PBEsol, with the gap widened to HSE06's predicts that Zn2GeSiAs4 in #82 (carriers: electrons) has an electronic dielectric constant with a scissor shift to the HSE06 band gap of 11.6 and a static relative permittivity εr with the bandgap opened to match HSE06 of 13.3.